Computed values

formula & space group & theory & shear modulus (Hill average) [GPa] & Young's modulus (Hill average) [GPa] & Poisson's ratio (Hill average) & longitudinal speed of sound in a polycrystal [km/s] & transverse speed of sound in a polycrystal [km/s] & elastic Debye temperature [K] \\
\hline
monoclinic CuBS$_{2}$ & P2$_{1}$, #4 & PET-OMat-S (machine-learned potential) & 33.52 & 84.67 & 0.263 & 5.365 & 3.042 & 400.7 \\